First-principles data

When CoNi5 [P-6m2] is calculated with OFR2, the energy of formation is 0.02 eV/atom.